DLPNO-CCSD(T)/CBS//B3LYP-D4 plus ωB97M-V/SMD solvation predicts that the aqueous reaction H3PO4 + [Al(OH)3(NH2)]⁻ → NH3 + [P(O)(OH)2(OAl(OH)3)]⁻ (solutes in molecular (undissociated) form, 1 M in pure water, implicit solvation only) (remark: checked against only a few measurements) has a ΔG of reaction (25 °C) of -131.7 kJ mol⁻¹.
rev-vdW-DF2 gives HfCp(NMe2)3 adsorbed on Ru(0001), with a full layer of H in fcc hollows (coverage 0.99 × 10¹⁴ cm⁻², molecular state) (remark: not checked against measurements; at best metastable, as a reacted form is lower in r2SCAN+rVV10) an adsorption energy (negative if bound) of -0.86 eV.
optB88-vdW//r²SCAN+rVV10 gives the reaction Ru(PhEt)(Et-chd) → C16H21Ru* + H* (by C-H scission; Ru(PhEt)(Et-chd) = (1-ethyl-1,4-cyclohexadiene)(ethylbenzene)ruthenium) on amorphous WO3 with an OH density of 4.1 nm⁻², as a model of native W oxide (in-plane cell area 1.46 nm²) (remark: r2SCAN+rVV10 missed its lab check on barriers; a lower path may exist; an electron probably moves on adsorption; crowded by its periodic images; may be too low, as electrons probably enter the slab's coarsely sampled conduction band; one patch of a glass that a learned potential made; the adsorbed molecule is an ion; the path was followed in a higher electronic state) a surface reaction barrier starting from the adsorbed state of 1.48 eV.
ωB97M-V//ωB97X-D3(BJ) gives gaseous BCl(PH3) (name: chloro(phosphine)boron) (remark: a ground state's spin is unsure) a r_rms of the orbital vacated on vertical ionisation of 2.0 Å.
ωB97M-V/SMD//B3LYP-D4 with 12 explicit outer waters plus a DLPNO-CCSD(T) correction found without them predicts that the aqueous equilibrium [Zr(H3SiO4)(OH)3(H2O)2] ⇌ [Zr(H3SiO4)(OH)4(H2O)]⁻ + H⁺ (ligand, in any protonation state: silicate) (remark: the same calculation in ωB97M-V/SMD missed its lab check; the method's mean absolute error on like measurements is 1.9 log units) has a dissociation constant (pKa, 25 °C) of 11.2.
ωB97M-V//ωB97X-D3(BJ) gives gaseous HfClBr3 (name: tribromochlorohafnium) a proportion of Hf 5d character in the extra electron's orbital in the optimised anion structure of 62 %, a proportion of Hf 6s character in the extra electron's orbital in the optimised anion structure of 16 %, a proportion of Br 4p character in the extra electron's orbital in the optimised anion structure of 10 %, an excess-electron MO fraction outside the free atoms' occupied AO shells (optimized anion) of 10 % and an rms radius of the added electron's orbital at the anion equilibrium geometry of 1.8 Å.
LC-ωPBE-D3(BJ)/SMD//B3LYP-D4 gives the aqueous reaction H3PO4 + Ti(OH)3(OSi(OH)3) → Si(OH)3(OP(O)(OH)2) + Ti(OH)4 (solutes in molecular (undissociated) form, 1 M in pure water, implicit solvation only) (remark: checked against only a few measurements) a ΔG of reaction (25 °C) of 10.4 kJ mol⁻¹.
HSE gives NiAs-type CuSn [P63/mmc] (remark: not checked against measurements) a ρλ along the a axis at constant λ of 8.66 ×10⁻¹⁶ Ω m², a resistivity–mean free path product for transport along c, constant-λ approximation of 10.2 ×10⁻¹⁶ Ω m² and a direction-averaged ρ₀λ product (constant mean free path approximation) of 9.11 ×10⁻¹⁶ Ω m².
transition-state theory on rev-vdW-DF2//r²SCAN+rVV10 gives the reaction O-H* + Ru(tmm)(CO)3 → O-Ru(CO)3(tmm·H)* (Ru(tmm)(CO)3 = tricarbonyl(trimethylenemethane)ruthenium) at a full inhibitor layer of butanoic acid (bound by nPrCOOH + OH* → C4H7O2* + H2O; 3.4 per nm²), less one molecule per cell, on amorphous SiO2 with 4.1 OH per nm² (1.45 nm² cell, gas at 10 Pa) (remark: not checked against measurements; an unconfirmed saddle; one patch of a glass that a learned potential made; the slab has a lower form; with estimated vibrations) an Arrhenius activation energy of the reaction from the adsorbed state at 250 °C of 0.94 eV, a log10 of the rate constant from the adsorbed state in s⁻¹ at 250 °C of 3.1, a log kb (base 10, backward reaction, s⁻¹) at 250 °C of 3.8 and a log10 of the site-normalized forward reaction rate in s⁻¹ at 250 °C, treating the reaction as irreversible of -6.1.
B2GP-PLYP-D3(BJ)//ωB97X-D3(BJ) predicts that the gas-phase dissociative electron attachment e⁻ + BH(OH)2 → B(OH)2 + H⁻ (remark: not checked against measurements) has a thermochemical threshold at 0 K of 3.94 eV.
r²SCAN predicts that an In atom (bonded to 5 O; to 6 O without the defect; 2.28 Å from the defect) at an O vacancy (charge 0; the missing O was bonded to 3 In and 1 Zn; nearest metals In at 1.7 Å, Zn at 1.7 Å, In at 2.3 Å, In at 2.6 Å and Ga at 3.6 Å) in amorphous InGaZnO4 (remark: such values missed their lab check, which had only other elements; a learned potential made the glass; the sign means little, as η is near 1) has a quadrupole coupling constant C_Q of ¹¹⁵In of -198 MHz and a η (EFG) of 0.92.
GGA-PBEsol gives wurtzite ZnO co-doped with Li (25% of cation sites) and Sc (25% of cation sites) (zero stress, one Zn24Li12Sc12O48 special quasirandom structure (SQS)) (remark: not checked against measurements) a squared thickness-mode coupling factor k_t² of 33.0 %.
HSE06 on r²SCAN geometries gives an O atom (neighbours Zn at 1.88 Å (which has 3 O), Zn at 1.94 Å (3 O), Zn at 1.94 Å (4 O), Zn at 2.07 Å (5 O); 2.75 Å from the defect) at an O vacancy holding one H (charge +1; as H on metal; the missing O was bonded to 2 In and 1 Zn; nearest metals Zn at 1.8 Å, In at 2.1 Å, Zn at 2.7 Å, In at 2.7 Å and Zn at 2.9 Å) in amorphous In-Zn-O with In:Zn = 1:3 (remark: such values missed their lab check; a learned potential made the glass; includes a lasting rearrangement of the glass) a ¹⁷O quadrupole coupling C_Q (eQV_zz/h) of 3.29 MHz and a η (EFG) of 0.46.
optB88-vdW//rev-vdW-DF2 gives the reaction Mo(Cp)* + O* → Mo* + cyclo[CH(O)CHCHCHCH]* on Mo(110) (remark: this method puts whole depositions too far uphill) a surface reaction energy ΔE, each adsorbate in its own cell of 1.58 eV.
RPA+rSE@PBEsol//r²SCAN+rVV10 gives SiCl4 on an a-Al2O3 slab with a surface density of 7.2 F per nm² (coverage 0.90 × 10¹⁴ cm⁻², molecular state) (remark: not checked against measurements; one small patch, and a learned potential made the glass; the surface is metastable, as it has a lower form) an adsorption energy (negative if bound) of -0.55 eV.
ωB97M-V//ωB97X-D3(BJ) gives the gas-phase dissociation TiH(NHMe)3⁻ → Ti(NHMe)3⁻ + H (remark: not checked against measurements; a ground state's spin is unsure) a fragmentation energy at 0 K of 3.28 eV.
HISS predicts that a N3≡Ga• dangling bond near the SiO2/GaN polar-face interfaces (0.7 Å into the GaN from interface 1, the Ga face, (0001), of GaN against SiO2, total charge +1, reaction: Ga-H + H on an anion → bare Ga + H2) (remark: one path at one site in one model; an end point may not be fully relaxed; not checked against measurements) has a forward reaction barrier of 0.64 eV.
r²SCAN gives Fe migration by the interstitial mechanism in diamond cubic Si [Fd-3m] (path: the lowest for long-range travel, charge 0) a migration barrier of 0.73 eV.
r²SCAN+rVV10 predicts that Ce-doped antipolar orthorhombic Pbca Hf0.5Zr0.5O2 with 6.25% of the cation sites occupied by Ce (0% biaxial strain relative to the polar phase's (111) plane, lowest-energy orientation for this phase, one Hf15Zr15Ce2O64 SQS cell) has a mean Bader net atomic charge on cerium of 2.41 e, a mean Bader net atomic charge on hafnium of 2.73 e, a mean Bader net atomic charge on zirconium of 2.69 e and a mean Bader net atomic charge on oxygen of -1.35 e.
PBEsol on rescaled r²SCAN geometries predicts that cleavage through a sheet of interstitial H in the (111) plane of Al [Fm-3m] (1.61 H per nm² or 1 per 9 primitive cells of the plane, neutral cell, cut between atomic planes 2.30 Å apart) (remark: not checked against measurements) has a relaxed cleavage energy (sum over both faces) of 1.814 J m-2.
HSE06 on r²SCAN geometries gives an In atom (with a share of the trapped electrons; neighbours O at 2.10, 2.14, 2.20 and 2.43 Å; nearest metal Zn at 2.76 Å; 3.35 Å from the defect) at an O vacancy holding one H (charge -1; as H on metal; the missing O was bonded to 1 In, 1 Ga and 2 Zn; nearest metals Zn at 1.9 Å, Zn at 1.9 Å, In at 2.5 Å, Ga at 2.9 Å and In at 3.4 Å) in amorphous multicomponent oxide with In, Ga and Zn cations in a mole ratio of 1:1:2 (remark: such values missed their lab check, which had only other elements; a learned potential made the glass; it may ionize in a larger cell; metals trap two of the electrons, and in HSE06 such forms are almost never as stable as charge +1; includes a lasting rearrangement of the glass) a quadrupole coupling constant C_Q of ¹¹⁵In of -282 MHz and a η (EFG) of 0.49.
r²SCAN gives diffusion of the Co self-interstitial along the Σ11 (113)[1-10] symmetric tilt grain boundary in fluorite CoSi2 (remark: not checked against measurements; a path might leave an antisite behind; may depend on the cell's width) an activation energy for migration along [33-2] of 2.96 eV, a lowest activation energy for migration along the boundary minus that in the bulk of -0.54 eV and a migration barrier in the easiest direction minus the bulk's, plus the segregation energy of -0.32 eV.
HSE06 on r²SCAN geometries predicts that an O atom (bonded to 2 In and 2 Zn; 3.35 Å from the defect) at interstitial H (charge +1; as a hydroxyl; nearest metals Zn at 2.3 Å, Zn at 2.5 Å, In at 2.7 Å, Zn at 2.7 Å and In at 2.9 Å) in amorphous In-Zn-O with In:Zn = 1:1 (remark: such values missed their lab check; a learned potential made the glass; includes a lasting rearrangement of the glass) has a ¹⁷O quadrupole coupling C_Q (eQV_zz/h) of 2.28 MHz.
DD-r²SCAN predicts that Zn incorporated on the Si sublattice in N2OSi2 [#36] (spin-polarized, total moment 3 μB at charge state +1 and 2 μB at charge state 0, not the lowest-energy structure but a metastable one at charge state 0) (remark: the spin is unsure) has a (0/+) charge transition level above the VBM of 1.44 eV and a (0/+) charge transition level below the CBM of 6.61 eV.
r²SCAN + harmonic transition-state theory predicts that a Si dangling bond (back-bonded to two Ge and one O) near the HfO2/SiO2/Si0.75Ge0.25(001) interface with Si0.75Ge0.25 strained to Si (0.4 Å into the Si0.75Ge0.25 from interface 4, the lower (001) face of Si0.75Ge0.25 against SiO2, total charge -1, reaction: Si-H + H in a bond of the channel → bare Si + H2) (remark: one path at one site in one model; the bonds that change differ from those named; an end point may not be fully relaxed; only H's modes are counted; no tunnelling; the same calculation in HSE06 missed its lab check) has a forward H/D kinetic isotope effect at 125 °C of 3.1 and a forward H/D kinetic isotope effect at 400 °C of 2.1.
HSE06 on r²SCAN geometries gives a Zn atom (bonded to 4 O at 1.95 to 2.01 Å) in amorphous In-Zn-O with In:Zn = 1:5 (non-defective cell, melt-quench realization 2) (remark: such values missed their lab check; a learned potential made the glass; the sign means little, as η is near 1) a ⁶⁷Zn quadrupole coupling C_Q (eQV_zz/h) of -18.6 MHz.
r²SCAN+rVV10 predicts that the reaction Si-O + H2O → Si-OH + H-O of one molecule with one Si-O bond in a-MgSiO3 (breaking one 1.71 Å bond picked to give a low-energy product, where the target Si has 4 bonds to O and the outgoing O has 2 to Si and 1 to Mg, the breaking one meeting the others at 112° and 112°) (remark: barely checked against measurements; a learned potential made the glass; other bonds change too; probably about 0.2 eV too low, to judge by coupled cluster on molecules; the search is unsure in glasses with a metal; counted from a lower form of the glass) has a relative TS energy ΔETS (w.r.t. the gas-phase reactant and guest-free glass) of 1.94 eV.
transition-state theory on optB88-vdW//r²SCAN+rVV10 gives the reaction N-H* + SiCl4 → N-SiCl3* + HCl on amorphous Si3N4 film surface with NH2 and NH site densities of 4.3 and 4.3 nm⁻², respectively (1.16 nm² slab cell, gas phase at 10 Pa) (remark: r2SCAN+rVV10 missed its lab check on sticking probabilities; its edge-sharing tetrahedra may be unusually reactive; one patch of a glass that a learned potential made; the slab has a lower form) a log10 of the reaction probability per impingement at T = 250 °C of -0.3.
ωB97M-V/C-PCM//B3LYP-D4 with no outer waters and a literature proton hydration energy predicts that the dissociation of [Fe(OH)3(H2O)3] into [Fe(OH)4]⁻, H⁺ and 2 H2O in water (remark: the same calculation in ωB97M-V/SMD missed its lab check) has a dissociation constant (pKa, 25 °C) of 0.1.
r²SCAN with semicore states predicts that an In atom (bonded to 5 O at 2.08 to 2.18 Å) in amorphous multicomponent oxide with In, Ga and Zn cations in a mole ratio of 4:1:1 (non-defective cell, melt-quench realization 1) (remark: such values missed their lab check, which had only other elements; a learned potential made the glass; the sign means little, as η is near 1) has a quadrupole coupling constant C_Q of ¹¹⁵In of 186 MHz.
ωB97M-V/SMD//B3LYP-D4 with no outer waters gives Fe(C2H3N3)2(H2O)4³⁺ (aq) (octahedral, sextet, ligand bound by 2 ring N, protonated at ring N ×2; ligand, in any protonation state: 1,2,4-triazole) a HOMO level of -11.028 eV, an orbital energy of the possibly diffuse LUMO of -2.487 eV, a solvation free energy (continuum model) of -1592.2 kJ mol⁻¹ and a dipole moment μ about the centre of mass of 5.25 D.
r²SCAN+rVV10 predicts that one Mo atom on free-standing graphene with a six-atom hole (one ring) whose 6 rim atoms each carry one H (at the transition state for passing through) has a perpendicular distance from the mid-plane of the sheet of 0.04 Å, a Bader charge on the Mo atom of 1.08 e, a local magnetic moment on the Mo atom from Hirshfeld partitioning of 2.22 Bohr magnetons, a net spin magnetization of 2 Bohr magnetons, a closest Mo–C distance of 1.93 Å and a sheet distortion energy (E_dist) of 6.71 eV.